Simulation summary

Calculations on Rb4Zn3F10 (space group I4/mmm, tetragonal) with r²SCAN+rVV10 yield a modulus of rigidity (G) of 28 GPa and an E of 73 GPa.

Calculations on a (010)-oriented surface of V2Te2O9 (space group Fdd2, orthorhombic) with r²SCAN+rVV10 yield a γ_surf of 0.61 J m-2.